hybrid DFT (HSE06) run on cadmium telluride, interstitial fluorine (F_{i}) diffusion, q=-1 (remark: this method missed its lab check) finished: migration barrier (in all three dimensions) = 0.90 eV
PBE0 run on cubic indium oxide, point defect O_{i} finished: metastable transition level above valence band (-1/-2) = 2.41 eV
r2SCAN+rVV10 run on PbS in Pnma, (100) surface, ending in S over Pb finished: filled surface states above valence top = 0.40 eV, empty surface states below conduction bottom = 0.13 eV, tensile surface stress averaged over directions = 0.8 N/m
DFT (r2SCAN) run on La11Y5O24(001) slab in No. 5, terminated by LaO2 over La2O, from the bulk band edges finished: ionization potential = 4.1 eV